Simulation summary

## cubic gallium arsenide, Ga-Ga pair (Ga_As–Ga_As), charge -1, spin 1/2, about C1 symmetry, nucleus: As with 4 Ga at 2.44 to 2.47 Å, 3.93 Å from the atom with the most spin
hybrid DFT (HSE06) results
remark: sensitive to the k-mesh
C_Q(⁷⁵As): -41.9 MHz
asymmetry parameter η: 0.59
spin density integrated over the atom's Voronoi cell: 0.070 electrons
spin-up minus spin-down s occupation in the atom's PAW sphere: 0.003 electrons
p-orbital spin population in the atom's PAW sphere: 0.039 electrons
d contribution to the site's PAW-sphere spin magnetisation: 0.001 electrons